First-principles data

We ran ωB97X-D3(BJ) on Ta(CH₃O)₅ + SiH₄ → Ta(CH₃O)₄(SiH₃) + CH₃OH (silylation, gas phase) and found that its Ta-O distance (reacting bond in the first reactant) is 1.92 Å, its Ta-O Mayer bond order (reacting bond in the first reactant) is 1.05, its Hirshfeld charge on the Ta in the first reactant is 0.87 e, its H-Si distance (reacting bond in the second reactant) is 1.48 Å and its H-Si Mayer bond order (reacting bond in the second reactant) is 0.96.